{"formula": "gas-phase dissociative electron attachment e⁻ + C6F12O → (CF3)2CFCO⁻ (as loosely held pieces) + C2F5", "case": "parent molecule: perfluoro(2-methyl-3-pentanone)", "xc": "PBE0-D3(BJ)//ωB97X-D3(BJ)", "remark": "not checked against measurements", "thermodynamic threshold (T = 0 K) [eV]": 0.83}
{"formula": "gas-phase reaction ZrEtCl3 → ZrCl3 + Et", "xc": "a collision-limit estimate on ωB97M-V//PBE0-D3(BJ)", "remark": "not checked against measurements", "log10 of an upper bound on the high-pressure rate constant in s⁻¹ at 200 °C": -11.2, "log10 of an upper bound on the high-pressure rate constant in s⁻¹ at 300 °C": -6.0, "log10 of an upper bound on the high-pressure rate constant in s⁻¹ at 400 °C": -2.3}
{"formula": "AlN(0001) with three NH2 and one NH3 per four surface Al atoms", "case": "Mo(CO)6 adsorbed, 1.00 nm² supercell", "xc": "transition-state theory on optB88-vdW//r²SCAN+rVV10", "remark": "not checked against measurements; the polar slab has an unscreened field", "150 °C rate constant for desorption as the intact molecule, as log10(k/s⁻¹)": 11.5, "250 °C rate constant for desorption as the intact molecule, as log10(k/s⁻¹)": 12.5}
{"formula": "nitrogen incorporated in place of oxygen in an amorphous oxide of In, Ga and Zn in the atomic ratio 3:1:1", "case": "in place of an O atom that was bonded to Zn at 1.91 and 1.94 Å and In at 2.10 Å, Fermi level at the bottom of the conduction band, with 1/2 N2 and 1/2 O2 as references", "xc": "DFT (r2SCAN)", "remark": "a learned potential made the glass; not checked against measurements, and a related check on crystals missed; a single hole may be bound too weakly; one site in one model; may include the glass's own relaxation", "E^f (q = 0) [eV]": 4.25}
{"formula": "melt-quenched amorphous InGaZnO4 (quench rate 270 K/ps)", "case": "O atom (of a hydroxyl; neighbours Zn at 2.06 Å (which has 4 O), In at 2.11 Å (5 O), Zn at 2.26 Å (5 O); H at 0.978 Å; 0.98 Å from the defect) at interstitial H (charge +1; as a hydroxyl; nearest metals Zn at 2.2 Å, Ga at 2.4 Å, Zn at 2.6 Å, Zn at 2.7 Å and In at 2.7 Å)", "xc": "LAK ΔSCF on r²SCAN geometries", "remark": "a learned potential made the glass; without the cell's charged background, about 0.2 eV higher per unit of positive charge", "oxygen 1s core-level binding energy minus its mean value in the film without defects [eV]": 1.36}
{"formula": "isolated neutral Y–Sn atom pair", "case": "lowest state found, E(AB) − E(A) − E(B)", "xc": "scalar-relativistic MP2", "remark": "not checked against measurements", "pair interaction energy at an interatomic distance of 1.5 Å [eV]": 33.24, "pair interaction energy at an interatomic distance of 1.6 Å [eV]": 22.28, "pair interaction energy at an interatomic distance of 1.8 Å [eV]": 9.499, "pair interaction energy at an interatomic distance of 2 Å [eV]": 3.348, "pair interaction energy at an interatomic distance of 2.2 Å [eV]": 0.468, "pair interaction energy at an interatomic distance of 2.4 Å [eV]": -0.555}
{"formula": "gaseous (cyclopentadienyl)trimethoxotitanium (TiCp(OMe)3)", "case": "C atom (bonded to 3 H and O; one of 3 alike), isolated molecule", "xc": "HSE06 ΔSCF on r²SCAN+rVV10 geometries", "C 1s XPS binding energy on the vacuum scale with single-line experimental calibration [eV]": 291.80, "ΔEB(C 1s) relative to C bound to 4 H in CH4(g) [eV]": 0.96}
{"formula": "ZrO2, polar orthorhombic phase (Pca21)", "case": "(101) thin film under +3% epitaxial strain, equal biaxial, single-domain, Cartesian 1 along the longest lattice vector, 3 along +P with fluorite as the zero of polarization", "xc": "DFT-PBEsol", "remark": "not checked against measurements", "elastic stiffness coefficient c44 (Voigt notation) [GPa]": 67, "elastic stiffness coefficient c55 (Voigt notation) [GPa]": 25, "elastic stiffness coefficient c66 (Voigt notation) [GPa]": 85}
{"formula": "HfO2 on In3GaZn2O8 (both amorphous)", "case": "O atom (bonded to 2 Zn at 1.95 to 2.04 Å and 2 In at 2.11 to 2.18 Å; 3.5 Å into the amorphous In3GaZn2O8 from the interface) in a stack", "xc": "r²SCAN ΔSCF on HSE06 geometries", "remark": "atoms' shifts narrowly missed their lab check; one small model of the interface", "core-level shift (CLS) of O 1s from its mean binding energy at interior sites of the amorphous In3GaZn2O8 [eV]": 0.08}
{"formula": "HCl adsorbate on a bare diamond(100) slab, symmetric (2×1) dimer reconstruction", "case": "0.99 intact molecules per nm²", "xc": "RPA@PBEsol//r²SCAN+rVV10", "remark": "not checked against measurements; at best metastable, as a reacted form is lower in r2SCAN+rVV10", "E_ads (negative for stable adsorption) [eV]": -0.04}
{"formula": "gas-phase dissociative electron attachment e⁻ + IrMe(CO)3 → Ir(CO)3 + CH3⁻", "xc": "r²SCAN-D4//ωB97X-D3(BJ)", "remark": "not checked against measurements", "thermodynamic threshold (T = 0 K) [eV]": 2.69}
{"formula": "amorphous indium gallium zinc oxide with an atomic ratio of In:Ga:Zn = 3:2:1", "case": "O atom (bonded to 2 In, 1 Ga and 1 Zn; 2.72 Å from the defect) at an O vacancy holding one H (charge +1; as H on metal; the missing O was bonded to 3 In and 1 Ga; nearest metals Ga at 2.1 Å, In at 2.2 Å, In at 2.3 Å, In at 2.6 Å and Zn at 3.6 Å)", "xc": "HSE06 on r²SCAN geometries", "remark": "such values missed their lab check; a learned potential made the glass", "C_Q (e²qQ/h) of ¹⁷O [MHz]": -3.28}
{"formula": "Si–O bond scission by water in the low-k SiOCH cluster model Si(CH3)(OH)2–OSi(OH)3 under aqueous conditions", "case": "in neat water with 3 additional explicit waters, associative route", "xc": "r²SCAN-D4/SMD//B3LYP-D4", "remark": "this method missed its lab check; the change with temperature is unreliable", "log10 of the pseudo-first-order Eyring rate constant per bond in s⁻¹ at 80 °C in pure water": -2.0, "log10 of the pseudo-first-order Eyring rate constant per bond in s⁻¹ at 160 °C in pure water": -1.2}
{"formula": "Co/Si-terminated CoSi2(110) with adsorbed CH2CCHC", "xc": "rev-vdW-DF2", "remark": "this method missed its lab check", "ΔE_form (ref. CH4(g) and H2(g)) [eV]": 4.67}
{"formula": "gaseous RuF2Cl", "case": "name: chlorodifluororuthenium", "xc": "ωB97M-V//ωB97X-D3(BJ)", "Ru 4d character of the vertically ionized orbital [%]": 56, "Cl 3p character of the vertically ionized orbital [%]": 42, "RMS radius of the vertically ionized orbital [Å]": 1.5}
{"formula": "SiO adsorbed on Si-terminated hexagonal MoSi2(10-11)", "xc": "optB88-vdW//rev-vdW-DF2", "remark": "the same calculation in rev-vdW-DF2 missed its lab check", "adsorption energy (negative values indicate binding) [eV]": -2.62, "formation energy relative to H2O(g), SiH4(g) and H2(g) [eV]": -1.39}
{"formula": "gas-phase dissociative ionization e⁻ + nPr → C2H5⁺ + CH2 + 2 e⁻", "case": "parent molecule: propyl radical", "xc": "ωB97M-V//ωB97X-D3(BJ)", "remark": "not checked against measurements", "thermodynamic threshold (T = 0 K) [eV]": 12.19}
{"formula": "α-cristobalite SiO2(101) with OSiMe3 and OH coverages of 2.4 and 2.4 nm⁻²", "case": "Hf atom (in Cl3Hf; bonded to 3 Cl, and to O of the surface) of the adsorbed product of the step O-H* + HfCl4 → O-HfCl3* + HCl, areal coverage of 0.61 per square nanometer", "xc": "HSE06 ΔSCF on r²SCAN+rVV10 geometries", "remark": "its lab check passed, but had no case like this; one of several forms of this termination; its calibration, in a metal, may not carry over; the product may have lower forms; less sure for a transition metal in a compound", "BE(Hf 4f7/2) relative to E_vac of the surface prior to adsorption (single-line experimental calibration) [eV]": 22.77}
{"formula": "monoclinic As2Se3", "sg": "C2/m", "case": "Zn in an interstitial position", "xc": "r²SCAN+rVV10 with HSE06 band edges", "remark": "a lower state may be missing; this method missed its lab check", "ε(+2/0) − Ev [eV]": 0.43, "Ec − ε(+2/0) [eV]": 0.64}
{"formula": "L12 Al3Zr(111) roughened by 0.5 monolayer of its own atoms on random lattice sites", "case": "mean value from 2 model surfaces, 116 Å² per periodic surface cell", "xc": "r²SCAN + Boltzmann transport", "remark": "this method missed its lab check on pure metals; a wider cell would probably scatter more", "1 − p, with p the Fuchs specularity parameter (0 for specular reflection)": 0.606, "dρ/d(1/t) per surface in the thick-film limit [μΩ cm nm]": 10.64}
{"formula": "the gas-phase dissociative ionization e⁻ + GeFBr3 → GeFBr2 + Br⁺ + 2 e⁻", "xc": "PBE0-D3(BJ)//ωB97X-D3(BJ)", "remark": "not checked against measurements", "thermodynamic threshold (T = 0 K) [eV]": 14.88}
{"formula": "clean and atomically smooth fcc Rh(100) surface", "case": "in-plane cell area 116 Å²", "xc": "r²SCAN + Boltzmann transport", "remark": "this method missed its lab check", "1 − p, with p the Fuchs specularity parameter (0 for specular reflection)": 0.409, "dρ/d(1/t) per surface in the thick-film limit [μΩ cm nm]": 2.73, "pre-relaxation diffuseness 1 - p of electron scattering (0 if perfectly specular)": 0.436, "fully diffuse value of one surface's contribution to (ρ − ρ0)d in a thick film [μΩ cm nm]": 6.66}
{"formula": "rutile GeO2", "case": "H in an interstitial position, charge +1, Cs symmetry, local vibrational mode: the 2nd highest of 4, a bend or wag of H across its bond to O", "xc": "HSE06 at r²SCAN's lattice", "harmonic frequency ω [cm-1]": 1263}
{"formula": "bare Pnma-NiSi(010) (shortest cell edge along b)", "case": "C atom (bonded to 3 H and C; one of 2 alike) of intact adsorbed acetone, areal coverage of 0.89 per square nanometer", "xc": "r²SCAN on r²SCAN+rVV10 geometries", "remark": "the thin slab distorts; the surface is metastable, as it has a lower form", "Bader charge on C in the ground state [e]": 0.04, "Bader charge on core-ionised C, counting the hole's positive charge [e]": -1.11, "adsorbate Bader electron gain in the core-hole state (overstates charge transfer)": 0.38, "range of initial-state C 1s core-level shifts among like atoms (max − min) [eV]": 0.06}